Simulation summary

With r²SCAN, we obtain for CaZr₃N₄ (No. 194) a formation energy of -1.85 eV/atom.

Calculations on FrP (P212121) with r2SCAN+rVV10 yield a formation energy of -0.50 eV/atom.

Calculations on La₂MgNi₄Si₃ (No. 115) with r²SCAN yield a formation energy of -0.64 eV/atom.

With r²SCAN, we obtain for Sr2YOsO6 (P21/c) a formation energy of -2.75 eV/atom.

With r²SCAN, we obtain for ScZr₁₄Ti (No. 38) a formation energy of 0.07 eV/atom.

Calculations on NiV₂O₄(SeO₃)₂ (No. 2) with r2SCAN+U yield a formation energy of -1.60 eV/atom.

Calculations on C₁₅H₁₃MnNO₅ (No. 2) with r2SCAN+rVV10 yield a formation energy of -0.34 eV/atom.

With r²SCAN, we obtain for Ti5Ga6 (Immm) a formation energy of -0.42 eV/atom.

Calculations on Y₃GeN₂ (No. 194) with r²SCAN yield a formation energy of -1.53 eV/atom.

Calculations on La₂RhAl₃ (No. 166) with r²SCAN yield a formation energy of -0.66 eV/atom.

With r²SCAN, we obtain for Fe2Co (C2/m) a formation energy of -0.13 eV/atom.

With r²SCAN, we obtain for Sc8NiAu2 (C2/m) a formation energy of -0.46 eV/atom.

With r2SCAN+rVV10, we obtain for C₉H₉N₅O (No. 2) a formation energy of -0.06 eV/atom.

With r²SCAN, we obtain for NbVPd₆ (No. 123) a formation energy of -0.35 eV/atom.

Calculations on La₂Fe₁₂Si₇ (No. 174) with r²SCAN yield a formation energy of -0.23 eV/atom.

Calculations on InGa₄ (No. 139) with r²SCAN yield a formation energy of 0.05 eV/atom.